First-principles data

Task: estimate the rev-vdW-DF2 result for AlHBr* → AlBr* + H* on the Al-terminated Al3Ta(110) surface (remark: this method missed its lab check; the top lies below the separated reactants or products).
Answer: barrier height from the adsorbed reactant to the transition state 0.48 eV

Q: What does rev-vdW-DF2 give for the reaction Ru(CH3)Cp(CO)2* → Ru(CH3)Cp(CO)* + CO* on Ru(0001) (remark: this method missed its lab check; the saddle has no imaginary mode on a rigid slab; it probably has a faster way to split)?
A: The barrier height from the adsorbed reactant to the transition state is 0.19 eV and the apparent activation barrier, referenced to the gas-phase reactant is -2.64 eV.

Task: estimate the rev-vdW-DF2 result for the elementary step N2H4* → 2NH2* on the Ni(111) surface (remark: this method missed its lab check).
Answer: barrier height from the adsorbed reactant to the transition state 0.54 eV and apparent activation barrier, referenced to the gas-phase reactant -0.75 eV

Task: estimate the optB88-vdW//rev-vdW-DF2 result for the reaction SiH2I* → SiH2* + I* on Ni-terminated δ-Ni2Si(100) (axes b < a < c) (remark: the same calculation in rev-vdW-DF2 missed its lab check; a pose with a barely broken bond is lower).
Answer: barrier height from the adsorbed reactant to the transition state 0.34 eV

Task: estimate the rev-vdW-DF2 result for Rh(CH2CHCH2)(CO)2(ads) → Rh(CH2CHCH2)(CO)(ads) + CO(ads) on mixed-terminated (Al/Rh) RhAl(110) (remark: this method missed its lab check).
Answer: barrier height from the adsorbed reactant to the transition state 0.28 eV and apparent activation barrier, referenced to the gas-phase reactant -2.67 eV

Task: estimate the RPBE//rev-vdW-DF2 result for the dissociation of adsorbed EtCp into cyclo[C(CHCH3)CHCHCHCH]* and H* on the Rh(111) surface.
Answer: barrier height from the adsorbed reactant to the transition state 0.48 eV

Task: estimate the RPBE//rev-vdW-DF2 result for SiBrI2* → SiBrI* + I* on the Si-terminated Mo3Si(110) surface.
Answer: barrier height from the adsorbed reactant to the transition state 0.20 eV

Q: What does optB88-vdW//rev-vdW-DF2 give for the surface reaction CH2NH* → CHNH* + H* on the Si-terminated IrSi(011) surface (axes b < a < c) (remark: the same calculation in rev-vdW-DF2 missed its lab check)?
A: The barrier height from the adsorbed reactant to the transition state is 0.48 eV and the apparent activation barrier, referenced to the gas-phase reactant is -1.15 eV.

Task: estimate the RPBE//rev-vdW-DF2 result for Ir(CH2CHCH2)2(CH2CHCH)(ads) → Ir(CH2CHCH2)2(ads) + CH2CHCH(ads) on mixed-terminated (Al/Ir) IrAl(110).
Answer: barrier height from the adsorbed reactant to the transition state 0.53 eV

Q: What does rev-vdW-DF2 give for the decomposition of surface-bound SiH2(CH3)2 to surface-bound SiH(CH3)2 and hydrogen adatom on Mo(110) (remark: this method missed its lab check; it probably has a faster way to split)?
A: The barrier height from the adsorbed reactant to the transition state is 0.02 eV and the apparent activation barrier, referenced to the gas-phase reactant is -2.10 eV.

Task: estimate the rev-vdW-DF2 result for the reaction AlH(N(CH3)2)2* → Al(N(CH3)2)2* + H* on Al-terminated RuAl(100) (remark: this method missed its lab check).
Answer: barrier height from the adsorbed reactant to the transition state 1.23 eV and apparent activation barrier, referenced to the gas-phase reactant -2.10 eV

Task: estimate the RPBE//rev-vdW-DF2 result for the dissociation step c-CH(SiI)CHCHCHCH(ad) → c-C5H5(ad) + SiI(ad) on the Si-terminated (011) face of MnP-structured RhSi (axis convention b < a < c) (remark: further bonds break past the saddle).
Answer: barrier height from the adsorbed reactant to the transition state 0.40 eV

Task: estimate the optB88-vdW//rev-vdW-DF2 result for the reaction Si(CH3)2(CHCH2)* → Si(CH3)(CHCH2)* + CH3* on Al-terminated θ-CuAl2(001) (remark: the same calculation in rev-vdW-DF2 missed its lab check).
Answer: barrier height from the adsorbed reactant to the transition state 1.06 eV

Q: What does rev-vdW-DF2 give for the decomposition of surface-bound CH2CH(CH2)OH to surface-bound CH2C(CH2)OH and hydrogen adatom on Ir(111) (remark: this method missed its lab check)?
A: The barrier height from the adsorbed reactant to the transition state is 0.57 eV.

Task: estimate the r²SCAN+rVV10//rev-vdW-DF2 result for the surface reaction SiCl3CH3_ads → CH3_ads + SiCl3_ads on TaSi2(10-12), Si termination (remark: the same calculation in rev-vdW-DF2 missed its lab check).
Answer: barrier height from the adsorbed reactant to the transition state 1.74 eV and apparent activation barrier, referenced to the gas-phase reactant 1.30 eV

Q: What does optB88-vdW//rev-vdW-DF2 give for the dissociation step SiN(a) → N(a) + Si(a) on a C54-type TiSi2(111) slab terminated by Si (remark: the same calculation in rev-vdW-DF2 missed its lab check)?
A: The barrier height from the adsorbed reactant to the transition state is 0.57 eV.

Task: estimate the optB88-vdW//rev-vdW-DF2 result for the reaction MoO(NH3)Cl4* → MoO(NH3)Cl3* + Cl* on Mo/N-terminated β-Mo2N(001) (remark: the same calculation in rev-vdW-DF2 missed its lab check).
Answer: barrier height from the adsorbed reactant to the transition state 0.58 eV

Q: What does rev-vdW-DF2 give for the reaction AlCpCl* → AlCl* + (Cp)* on Al-terminated Al3Ti(110) (remark: this method missed its lab check)?
A: The barrier height from the adsorbed reactant to the transition state is 0.61 eV.

Q: What does RPBE//rev-vdW-DF2 give for the dissociation step *CHCCHCHCHC → *CCHCHCHC + *CH on the (111) facet of Cu?
A: The barrier height from the adsorbed reactant to the transition state is 1.86 eV.

Task: estimate the rev-vdW-DF2 result for SiH3Cl* → SiH3* + Cl* on the Si-terminated Mo5Si3(110) surface (remark: this method missed its lab check; a lower path, on which other bonds change too, may exist; it probably has a faster way to split).
Answer: barrier height from the adsorbed reactant to the transition state 1.01 eV and apparent activation barrier, referenced to the gas-phase reactant -0.29 eV

Q: What does RPBE//rev-vdW-DF2 give for the reaction H2O* → OH* + H* on Mo/Si-terminated tetragonal MoSi2(110)?
A: The barrier height from the adsorbed reactant to the transition state is 1.04 eV and the apparent activation barrier, referenced to the gas-phase reactant is 0.74 eV.

Q: What does rev-vdW-DF2 give for the reaction Al(CH3CH(CH2)CH3)I2* → AlI2* + CH3CH(CH2)CH3* on Al/Sc-terminated Al3Sc(111) (remark: this method missed its lab check)?
A: The barrier height from the adsorbed reactant to the transition state is 1.19 eV and the apparent activation barrier, referenced to the gas-phase reactant is -1.26 eV.

Q: What does r²SCAN+rVV10//rev-vdW-DF2 give for the surface reaction CH3CH(CH3)NCHCNC(CH2)CH3_ads → CH3CH(CH3)NCHC_ads + CH3C(CH2)N_ads on NiSi2(111), Si termination (remark: the same calculation in rev-vdW-DF2 missed its lab check)?
A: The barrier height from the adsorbed reactant to the transition state is 1.08 eV.

Q: What does rev-vdW-DF2 give for CH3C(C)CH2(a) → CH3C(C)CH(a) + H(a) on NiAl(110)-Al/Ni (remark: this method missed its lab check)?
A: The barrier height from the adsorbed reactant to the transition state is 1.07 eV.